Calculated properties

1. In$_{2}$B$_{2}$P$_{3}$As (space group P3m1, trigonal): DFT-r2SCAN ρ$_{calc}$ 4.822 g/cc, average nearest-neighbor distance ⟨d$_{NN}$⟩ 2.229 Å, unit-cell parameter a 3.105 Å, c 17.29 Å, mean distance between the indium site and the 4 closest atoms 3.010 Å
2. LaPd$_{2}$Al$_{2}$ (space group P4/nmm, tetragonal): DFT-r2SCAN wavenumber of the lowest-lying optical phonon at the Brillouin zone centre (negative if imaginary) 58.31 cm-1
3. Pd$_{2}$Si (space group P-62m, hexagonal), -2% isotropic strain within the (10-10) plane: DFT-r2SCAN c 3.431 Å, ρ$_{calc}$ 9.579 g/cc, average nearest-neighbor distance ⟨d$_{NN}$⟩ 2.434 Å, minimum first-shell distance around Si 2.380 Å, distance from silicon to the furthest atom in its first coordination sphere 2.680 Å, relative change in the (10-10) interplanar spacing 2.761 % [expt.: unstrained Pd2Si (C22 type, P-62m): a = 6.49, c = 3.45 Å; unstrained Pd2Si (P-62m): density 9.59 g/cm³]
4. PbTiH4 (space group R-3m): DFT-PBEsol mean atomic volume 10.6 Å³/atom